First-principles data

Q: What does DFT (PBEsol) give for rhombohedral Sn$_2$Zr$_5$C$_3$ [R-3m]?
A: The ΔH$_f$ is -0.93 eV/atom.